YAu₂Mg₂ [I4/mmm, tetragonal], on the lattice of YAu2Al2 by LDA → electronic DOS in a window of about ±0.2 eV centered on the Fermi energy 0.527 states/eV per atom
La₂NiGa [R3m, rhombohedral] by r²SCAN → electronic DOS in a window of about ±0.2 eV centered on the Fermi energy 0.984 states/eV per atom, mean Fermi speed 2.457 10⁵ m/s, direction-averaged ω_p 2.815 eV, intraband plasma frequency ω_p (E ∥ ab) 2.864 eV, intraband plasma frequency ω_p (E ∥ c) 2.714 eV, product of resistivity and electron mean free path, averaged over directions 16.02 10⁻¹⁶ Ω m²
V₃Cu [Cmmm, orthorhombic], at 20 GPa by PBEsol → electronic DOS in a window of about ±0.2 eV centered on the Fermi energy 0.806 states/eV per atom, mean Fermi speed 3.598 10⁵ m/s
PdCuSn2 [Fm-3m] by HSE06 → electronic DOS in a window of about ±0.2 eV centered on the Fermi energy 0.399 states/eV per atom, mean Fermi speed 11.24 10⁵ m/s